Computed values

Li3Al [No. 139]
functional: PBE
density of states within about 0.2 eV of the Fermi level: 0.394 states/eV per atom
mean Fermi velocity: 6.944 10⁵ m/s

Mn6PbGeC2 [No. 123]
functional: revPBE
largest spin moment on one atom: 2.930 μB

Ti2Si4C5 [No. 166]
functional: r²SCAN
remark: doubtful: it includes the strain energy of another functional's geometry
energy of formation: -0.3 eV per atom

ZnCdGa4O8 [No. 216], -1.5% biaxial strain in the (001) plane
functional: GFN1-xTB (tight binding)
volume: 12 Å³ per atom

TaVO5 [Pm], at 1.5 GPa
functional: r²SCAN
calculated smallest direct gap: 1.690 eV

Mo3IrPt2Si3 [No. 156]
functional: PBEsol
calculated band gap: 0.0 eV

cobalt disilicide [No. 191], at 4 GPa
functional: WC
remark: doubtful: it includes the strain energy of another functional's geometry
enthalpy relative to the P-3m1 structure: 509.6 meV/atom

AlNbMo2 [No. 225]
functional: r²SCAN
density of states at the Fermi level: 0.816 states/eV per atom
mean Fermi velocity: 4.448 10⁵ m/s

WSn3S8 [No. 166], -2.4% biaxial strain in the (0001) plane, other dimensions held
functional: PET-OMAD-S (machine-learned potential)
energy relative to the unstrained cell: 6.431 meV/atom
mean in-plane stress, positive in tension: -2.005 GPa

Mn2PI [No. 166]
functional: PBE
remark: not the ground state
density of states within about 0.2 eV of the Fermi level: 0.661 states/eV per atom
mean Fermi velocity: 2.562 10⁵ m/s
spin polarisation near the Fermi level: -25.74 %
largest spin moment on one atom: 2.504 μB

Ag2AuSn [No. 6]
functional: MACE-MPA-0 (machine-learned potential)
remark: without LO-TO splitting
top optical phonon: 128 cm⁻¹

W2Se3Te, sheet, +2.25% uniaxial strain in its plane, at right angles to a shortest lattice vector, other dimensions held
functional: PBE0@PBE
remark: doubtful
ionization potential: 5.7 eV

Cr2O3 [R-3c], -1.5% uniaxial strain along [0001]
functional: PBEsol
mean transverse strain: 0.643 %

GeSi4C4Sn [No. 44]
functional: LDA
volume: 13 Å³ per atom

potassium hexafluoronickelate(IV) [No. 225], on the lattice of Rb2NiF6
functional: PW91
mean electron mass: 3.77 electron masses

AsGaSe2Te [No. 160]
functional: r2SCAN+rVV10
remark: doubtful: it includes the strain energy of another functional's geometry
energy of formation: -0.2 eV per atom

NiPtAg6Cu8 [Pm], -2.4% biaxial strain in the (010) plane
functional: PBEsol
lattice constant a: 4.554 Å
lattice constant b: 2.783 Å
lattice constant c: 16.92 Å
density: 10.95 g/cm³
mean distance to the nearest neighbour: 2.531 Å
shortest distance from Pt to its first shell of neighbours: 2.517 Å

NiIn4AuSn4 [C2]
functional: PET-OMat-S (machine-learned potential)
volume: 24 Å³ per atom

TaW2SiGe5 [No. 8]
functional: PBEsol
volume: 15 Å³ per atom

ordered GdGe0.5Si0.5 [No. 38], +0.8% biaxial strain in the (001) plane
functional: PBEsol
density of states within about 0.2 eV of the Fermi level: 0.706 states/eV per atom
mean Fermi velocity: 3.223 10⁵ m/s
spin polarisation near the Fermi level: -25.76 %
largest spin moment on one atom: 6.871 μB
energy relative to the unstrained cell: 1.521 meV/atom
mean in-plane stress, positive in tension: 1.527 GPa

Mn2Ag4GaSi [R-3m]
functional: PET-OMat-S (machine-learned potential)
volume: 16 Å³ per atom

Ge2Au2Te5 [No. 164], P-3m1 order with 14% unlike pairs
functional: rVV10
density: 7.757 g/cm³
mean distance to the nearest neighbour: 2.858 Å
lattice constant a: 4.194 Å
lattice constant c: 33.08 Å

manganese(II) sulfide [No. 166]
functional: MS2
net moment: 0.0 μB per atom

TlGaSeTe [No. 69], +1.6% uniaxial strain along [100], other dimensions held
functional: PET-OMAD-S (machine-learned potential)
energy relative to the unstrained cell: 1.589 meV/atom
uniaxial stress, positive in tension: 1.145 GPa

rocksalt SmO, at 3 GPa
functional: LAK
net moment: 3.0 μB per atom

CdMg2Sb2 [No. 164]
functional: PW91
remark: without LO-TO splitting
top optical phonon: 211 cm⁻¹

lonsdaleite (carbon)
functional: PET-MAD-S 1.6 (machine-learned potential)
shear modulus (Hill average): 493.4 GPa
Young's modulus (Hill average): 1050 GPa
elastic constant C11: 1103 GPa
elastic constant C12: 83.82 GPa
elastic constant C13: 12.26 GPa
elastic constant C33: 1187 GPa
expt.: C (cubic, Fd-3m): shear modulus = 532.23 GPa (298 K); C (diamond, Fd-3m): Young's modulus = 1143 GPa (CVD)

Pb2ZrHfO6 [No. 99], -0.5% biaxial strain in the (001) plane
functional: PBE
volume: 15 Å³ per atom

SiSn [F-43m]
functional: PBE
volume: 28 Å³ per atom

ordered Sc0.5In0.5N [No. 8], -2.25% uniaxial strain along [010]
functional: PBE
longest distance from In to its first shell of neighbours: 2.383 Å
mean transverse strain: 0.537 %

Y2Sc2AlInSb6 [No. 10]
functional: r²SCAN
density: 5.751 g/cm³
mean distance to the nearest neighbour: 2.982 Å
lattice constant a: 7.339 Å
lattice constant b: 4.236 Å
lattice constant c: 10.59 Å
β of the conventional cell: 90.18 °

BVCSn [No. 160]
functional: LDA
volume: 12 Å³ per atom